Calculated properties

process ZrOCl(g) + e⁻ → ZrCl(g) + O⁺(g) + 2e⁻
functional: r²SCAN-D4//ωB97X-D3(BJ)
remark: not checked against measurements; a ground state's spin is unsure
thermochemical threshold energy at 0 K: 21.51 eV